DFT results

tetragonal KAlTe2 (space group I4/mcm) was studied in r²SCAN, at 300 K with vibrations, where its vibrationally corrected r²SCAN volume at room temperature equals 33.58 Å³/atom.

LaLuAl4 (space group F-43m) was studied in r²SCAN+rVV10, at 300 K with vibrations, where its vibrationally corrected r²SCAN volume at room temperature equals 20.93 Å³/atom.